Computed values

compound  symmetry  system  method  average O–Al bond length over 2 bonds to the defect O [Å]  total spin magnetic moment [Bohr magnetons]
wurtzite aluminium nitride  P63mc, No. 186  O-Hf pair (O_N–Hf_Al), Cs-symmetric defect, net charge 0  r2SCAN  1.789  0